First-principles data

We ran r2SCAN on ordered ZrAs0.5P0.5 (P63/mmc, No. 194) and found that its permittivity at 633 nm (ε1) is 3.5 and its permittivity at 633 nm (ε2) is 18. When LaRh2Cu4 (I4/mmm, No. 139) is calculated with r2SCAN, the bulk modulus is 143 GPa. When La5Rh3 (P-1, No. 2) is calculated with r2SCAN, the mean Bader basin volume (La) is 27.3 Å³ and the mean Bader basin volume (Rh) is 30.7 Å³. When NaFeF3 (Pnma) is calculated with r2SCAN+U, the elastic constant (C11) is 123 GPa, the elastic constant (C12) is 51.7 GPa, the elastic constant (C13) is 64.7 GPa, the elastic constant (C22) is 106 GPa, the elastic constant (C23) is 43.7 GPa and the elastic constant (C33) is 97.8 GPa. When Hf2FeAs2 (P63/mmc) is calculated with r2SCAN, the states at the Fermi level is 0.49 per eV per atom. When In5Np2Cl12 (C2/m) is calculated with r2SCAN+U, the site moments (Np) is 3.73 μB. We ran r2SCAN on YRh6P4 (P-6m2, No. 187) and found that its density is 8.85 g/cm³. When Ca2MgSbN (P4/mmm, No. 123) is calculated with r2SCAN, the states at Fermi level with spin-orbit coupling is 0.007 per eV per atom. When LaRh3P (I4mm, No. 107) is calculated with r2SCAN, the reflectance (450 nm) is 55 %, the reflectance (550 nm) is 53 %, the reflectance (633 nm) is 55 % and the reflectance (650 nm) is 56 %. When CaAg9Sn2 (R-3m, No. 166) is calculated with r2SCAN, the absorption of a small sphere in water (400 to 700 nm) is 22 μm²/μm³ and the absorption of a small sphere in water (700 to 1350 nm) is 2.6 μm²/μm³. When PdV3S6 (P-1, No. 2) is calculated with r2SCAN (remark: metallic, and in good metals electrons carry most of the heat), the bulk over shear modulus is 1.91, the longitudinal sound speed is 5.07 km/s, the transverse sound speed is 2.81 km/s, the mean sound speed is 3.13 km/s, the Debye temperature is 361 K and the minimum lattice thermal conductivity is 0.89 W/(m K). When KZn(HSO4)(SO4)·2H2O (P1, No. 1) is calculated with r2SCAN, the calculated band gap is 5.70 eV.